Calculations on alpha-protactinium with r2SCAN yield a magnetic moment of 0.0 Bohr magnetons per atom.
Calculations on trigonal Gd3N2S (space group P-3m1, trigonal) with r2SCAN yield an elongation of the equilibrium morphology of 1.04, an ECS flatness of 1, a percentage area of the main crystallographic form in the equilibrium habit of 98 %, an average surface energy of the equilibrium crystal shape of 0.90 J/m2, a formation energy E_f of 5 nm NPs of -1.803 eV per atom and a degree of sphericity of the equilibrium crystal habit of 0.81.